Calculated properties

[HISS] Sn4TeS7 (No. 156), biaxial ε∥ = +3%, (0001) plane: CBM effective mass = 0.46 m₀
[DFT-r2SCAN] Lu2SSe2 (No. 71): CBM effective mass = 0.38 m₀
[DFT-r2SCAN] Pb3MgSe2Te2 (No. 35): CBM effective mass = 0.15 m₀
[HISS] Ba3MgTa2O9 (P-3m1), at 6 GPa: CBM effective mass = 0.64 m₀
[DFT-HSE06] RbMgCuTe2 (I-4m2), +2% uniaxial strain along [110]: CBM effective mass = 0.19 m₀
[DFT-PBEsol] TiZrPb2O6 (No. 25), biaxial ε∥ = +0.75%, (001) plane (remark: doubtful): CBM effective mass = 1.03 m₀
[DFT-r2SCAN] Mo2WS6, sheet: CBM effective mass = 0.38 m₀
[rev-vdW-DF2] SbS2 (No. 12), biaxial ε∥ = +3%, (001) plane: CBM effective mass = 0.48 m₀
[DFT-r2SCAN] YBO2Se (No. 36), uniaxial [010] strain of +2.4%: CBM effective mass = 2.21 m₀
[r2SCAN+D4] C5H10N2O7P2 (No. 2), external pressure of 4 GPa (remark: doubtful): CBM effective mass = 4.35 m₀
[PBEsol+U+SOC] RuGdNaH6 (No. 216) (remark: doubtful): CBM effective mass = 0.63 m₀
[mTASK] Bi2GeN2O2 (P-3m1): CBM effective mass = 0.45 m₀
[SCAN] LaYAl2O6 (P4/mmm): CBM effective mass = 0.51 m₀
[r2SCAN+rVV10] MgPbSe2 (No. 59): CBM effective mass = 0.29 m₀
[rSCAN] TlY2RbSe4 (No. 187): CBM effective mass = 0.72 m₀
[optB88-vdW] cubic perovskite TiPbO3 (remark: doubtful): CBM effective mass = 0.70 m₀